| Crystal | System | Method | Remark | Result |
|---|---|---|---|---|
| dual cation-doped m-Hf0.5Zr0.5O2 (P21/c) with La on 12.5% and Si on 6.25% of cation sites and charge-compensating vacancies on 3.12% of O sites | stress-free, one quasi-random Hf13Zr13La4Si2O62 cell | r2SCAN | not checked against measurements | shortest pseudocubic lattice parameter 5.220 Å; middle pseudocubic lattice parameter 5.254 Å; longest cell edge in the pseudocubic setting 5.360 Å |
| rutile TiO2 with 1 Ti replaced by B and 1 interstitial hydrogen in a supercell of 8 formula units | lowest arrangement found, stress-free, space group P1, the ideal rutile cell's axes a ≤ b, single domain at 0 K and fixed strain | PBEsol | the same calculation in r2SCAN+rVV10 missed its lab check; the cell is polar, so this may be a frozen ferroelectric's response; undoped rutile TiO2 comes out much too soft | smallest eigenvalue of the static dielectric tensor 65.1; second-largest principal static dielectric constant 69.7; largest principal zero-frequency dielectric constant 118 |
| thermal ALD of TiSi2 on Si-terminated C54-TiSi2(111) from Ti(CH3)2Cp2, then Si3H8 | doses: 10 Pa for 2 s then 100 Pa for 10 s, with 5 s purges | a mean-field microkinetic model on RPBE//rev-vdW-DF2 (worse than guessing on published processes) | this model missed its lab check; the model has no sink for the precursor's carbon, so any that stays limits growth; saturation is unsure, as dense layers rebuild the surface; no growth of TiSi2; that may be false, as this functional puts deposition too far uphill; not yet steady | net growth per cycle (GPC) of Si at 400 °C 0.046 atoms/nm²; net growth per cycle (GPC) of Ti at 400 °C 0.00 atoms/nm² |
| amorphous InGaZnO4 with 6.9 OH per nm² | reaction O-H* + Ru(EtCp)2 → O-Ru(EtCp)* + EtCpH (Ru(EtCp)2 = bis(ethylcyclopentadienyl)ruthenium), 1.16 nm² cell, gas at 10 Pa | transition-state theory on r²SCAN+rVV10 | not checked against measurements; one patch of a glass that a learned potential made; the slab has a lower form | Arrhenius activation energy for product desorption into the gas phase at 250 °C 1.62 eV; log10 of the pre-exponential factor for product desorption in s⁻¹ at 250 °C 19.4; 250 °C desorption rate constant of the gaseous product, as log10(k/s⁻¹) 3.8 |
| AlAs | point defect N_i, with the pure elements as reservoirs | r²SCAN with HSE06 band edges | a lower state may be missing; not checked against measurements | formation energy ΔEf with the Fermi level at the center of the bandgap 1.90 eV; stable charge state q at midgap EF 0.00 e |
| rutile (TiO2) | point defect v_Ti, charge -1, spin 1/2, about C1 symmetry | PBEsol on HSE06 geometries | this charge is never the stable one; the state is in doubt | total oxygen spin population 0.99 electrons; total titanium spin population 0.01 electrons |
| amorphous mixed oxide of indium, gallium and zinc in the atomic proportions 1:3:6 | O atom (bonded to 1 In and 2 Zn; 2.99 Å from the defect) at an O vacancy holding two H (charge 0; as two H on metals; the missing O was bonded to 1 Ga and 3 Zn; nearest metals Zn at 2.0 Å, Zn at 2.1 Å, Ga at 2.6 Å, Zn at 2.8 Å and Zn at 3.3 Å) | r2SCAN | such values missed their lab check; a learned potential made the glass | ¹⁷O quadrupolar coupling constant C_Q 5.31 MHz; quadrupolar asymmetry 0.29 |
| cubic Dy2O3 | point defect H_i, with the pure elements as reservoirs | HSE06 | a lower state may be missing; the guest's 4f shell is frozen; not checked against measurements | formation energy ΔEf with the Fermi level at the center of the bandgap 0.00 eV; stable charge state q at midgap EF 1 e; E_f(q = +1, EF = E_VBM) -2.73 eV |
| the gas-phase reaction Ti(CF3)(NMe2)3 → Ti(NMe2)3 + CF3 | - | a collision-limit estimate on r²SCAN-D4//PBE0-D3(BJ) | not checked against measurements | log10 of an upper bound on the high-pressure rate constant in s⁻¹ at 200 °C -13.5; log10 of an upper bound on the high-pressure rate constant in s⁻¹ at 300 °C -7.8; log10 of an upper bound on the high-pressure rate constant in s⁻¹ at 400 °C -3.8 |
| Σ5 (210)[001] symmetric tilt grain boundary in rutile SnO2 | - | HSE06 | not checked against measurements; may depend on the cell's size | W_sep 1.40 J/m2 |
| reaction AlH(CH3)2I* + Cu* → AlH(CH3)I* + Cu(CH3)* on Al-terminated θ-CuAl2(001) | - | harmonic transition-state theory on optB88-vdW//rev-vdW-DF2 | the same calculation in rev-vdW-DF2 missed its lab check on barriers; the saddle is only one stage's, and another may be higher; DFT didn't follow the whole path | log10 kb (s⁻¹ per site, unit coverages) at 300 °C 6.7 |
| the reaction P2* → 2 P* on Si-terminated CoSi2(111) | - | r²SCAN+rVV10//rev-vdW-DF2 | not checked against measurements | ΔrE for separately adsorbed species 0.35 eV |